Computed values

Ni substituting for Ta (site 2 of 2) in 6R-TaS2 in R3m (1 in 8) was studied in TM, where its density of states within about 0.4 eV of the Fermi level equals 0.417 states/eV per atom.
Within DFT (LDA), a neutral Sc-on-Zr antisite in Sc4ZrCu in P4/mmm (24-atom cell) is found to have a density of states within about 0.4 eV of the Fermi level of 1.433 states/eV per atom.